1. beta-Cu₄Ti: r²SCAN net magnetic moment 0.00 μB per atom
2. Ba₃P₆Si₄ (P2₁/m): HSE06 net magnetic moment 0.00 μB per atom
3. ordered In₁.₇₅Al₀.₂₅Si₂O₇ (C2): r²SCANh net magnetic moment 0.00 μB per atom
4. Al₃₁BiGe₁₆S₁₆ (P2): r²SCANh net magnetic moment 0.00 μB per atom
5. B3 BeTe: r²SCAN net magnetic moment 0.00 μB per atom
6. Sc3MnC4 (Immm): r²SCAN net magnetic moment 0.00 μB per atom
7. Cd₃Sr₅ (I4/mcm): r²SCANh (remark: the magnetic order is undecided) net magnetic moment 0.02 μB per atom
8. spinel CuRh2S4 (Fd-3m): r²SCAN net magnetic moment 0.00 μB per atom